Compound; Space group; System; Method; Remark; Result
ZnS; F-43m, No. 216; slip by 1/2[1-10] on (111), on the shuffle plane, hole density nh = 10×10²⁰ /cm³ (free carriers); LDA on r²SCAN geometries; not checked against measurements; unstable stacking fault energy (also relaxed sideways) 863 mJ/m²
GaP; P63mc; slip by 1/3[2-1-10] on (0001), in the shuffle set; PBEsol on r²SCAN geometries; not checked against measurements; unstable stacking fault energy (also relaxed sideways) 1306 mJ/m²
AlRu; Pm-3m, No. 221; slip by 1/2[1-11] on (110); RPBE on r²SCAN geometries; not checked against measurements; "unstable stacking fault energy (relaxed only along the normal) 998 mJ/m²; fault energy after the whole slip (relaxed only along the normal) 649 mJ/m²"
Si; Fd-3m, No. 227; slip by 1/2[1-10] on (111), shuffle-type slip plane; DFT (r2SCAN); not checked against measurements; "unstable stacking fault energy (relaxed only along the normal) 1842 mJ/m²; fraction of the slip at the energy's maximum (relaxed only along the normal) 0.5; greatest restoring stress (relaxed only along the normal) 16.52 GPa"
CuAu; P4/mmm; slip by 1/2[1-10] on (111); PBEsol on r²SCAN geometries; not checked against measurements; unstable stacking fault energy (relaxed only along the normal) 556 mJ/m²
RuSi; Pm-3m, No. 221; slip by [001] on (100); DFT (r2SCAN); not checked against measurements; "unstable stacking fault energy (relaxed only along the normal) 1253 mJ/m²; fraction of the slip at the energy's maximum (relaxed only along the normal) 0.5; greatest restoring stress (relaxed only along the normal) 16.19 GPa"
SiC; F-43m, No. 216; slip by 1/2[110] on (001), glide plane in the 1.09 Å interlayer gap; LDA on r²SCAN geometries; not checked against measurements; unstable stacking fault energy (relaxed only along the normal) 7062 mJ/m²
PtCu3; Pm-3m, No. 221; slip by 1/2[1-10] on (111), glide plane in the 2.13 Å interlayer gap; PBEsol on r²SCAN geometries; not checked against measurements; unstable stacking fault energy (also relaxed sideways) 307 mJ/m²